Computed values

When Ni2InPb2Bi4 in Pmn21 is calculated with r²SCAN (remark: with spin-orbit coupling), the energy relative to competing phases is 87 meV per atom.
We ran r2SCAN+rVV10 on InN and found that its energy relative to competing phases is -126 meV per atom.
When monoclinic Mg₃Mn(BF₄)₈ in C2/m is calculated with r2SCAN+rVV10, the energy relative to competing phases is 4 meV per atom.
We ran r²SCAN on Tb4Ga13 in P2/m and found that its energy relative to competing phases is 36 meV per atom and its Fermi-level density of states is 0.34 per eV per atom.